Crystal  System  Functional  Remark  Result
unsupported monoclinic θ-Al2O3(001) film (C2/m, 6 cation layers)  pristine surface, indexed using lattice parameters 11.8, 2.9 and 5.6 Å  r²SCAN+rVV10  this method missed its lab check  change from the bulk in the spacing between cation layers 1 and 2 (counted from the surface, mean of both faces) 1.0 %; change from the bulk in the spacing between cation layers 2 and 3 (counted from the surface, mean of both faces) 1.9 %; change from the bulk in the spacing between cation layers 3 and 4 (counted from the surface, mean of both faces) -0.3 %
suspended 8-cation-layer-thick TiO2 membrane cut parallel to the (100) plane of anatase (I41/amd)  2×1 slab model with a 72 Å² cross section, 4 NH3 added to each of its two faces  r²SCAN+rVV10  not checked against measurements  change from the bulk in the spacing between cation layers 1 and 2 (counted from the surface, mean of both faces) -6.4 %; change from the bulk in the spacing between cation layers 2 and 3 (counted from the surface, mean of both faces) 5.5 %; change from the bulk in the spacing between cation layers 3 and 4 (counted from the surface, mean of both faces) -3.7 %; change from the bulk in the spacing between cation layers 4 and 5 (counted from the surface, mean of both faces) 3.5 %